crystal, functional, elastic Debye temperature [K], expt.
γ-Ni, WC, 515.6, "Debye temperature 440 K (calorimetric, low-temperature limit)"